1. free-standing β-Ga$_{2}$O$_{3}$ (100) slab (C2/m phase) with 6 cation layers, indexed on a 12.2 × 3.0 × 5.8 Å cell, 2×1 cell, bare, doped with 1 Si for Ga and 1 N for O per 35 Å² cell, dopants in the outermost cation layer: r2SCAN+rVV10 (remark: this method missed its lab check) segregation energy from the film's middle (negative if favorable) 0.139 eV per Si
2. m-Hf$_{0.5}$Zr$_{0.5}$O$_{2}$ ($\bar{1}$11) slab in vacuum (P21/c, 6 cation layers), Hf and Zr in alternate planes, with 2 H2O taken up on each face, doped with 1 Si for Hf per 44 Å² cell, dopants in the second cation layer at the face with the higher vacuum level before doping: r2SCAN on r2SCAN+rVV10 geometries (remark: the same calculation in r2SCAN+rVV10 missed its lab check) segregation energy from the film's middle (negative if favorable) -0.363 eV per Si
3. isolated slab with 6 metal-atom layers built from bulk ferroelectric Pca21 HfO$_{2}$ in the (010) orientation, polar axis c, 2×1 cell, bare, doped with 1 Si for Hf per 53 Å² cell, dopants in the outermost cation layer at the face with the higher vacuum level before doping: r2SCAN on r2SCAN+rVV10 geometries (remark: the same calculation in r2SCAN+rVV10 missed its lab check) segregation energy from the film's middle (negative if favorable) -1.389 eV per Si
4. m-ZrO$_{2}$ ($\bar{1}$11) slab in vacuum (P21/c, 6 cation layers), with 2 H2O taken up on each face, doped with 1 Si for Zr per 44 Å² cell, dopants in the second cation layer: one-shot HSE06 on r2SCAN+rVV10 orbitals and geometries (remark: the same calculation in r2SCAN+rVV10 missed its lab check) segregation energy from the film's middle (negative if favorable) -0.510 eV per Si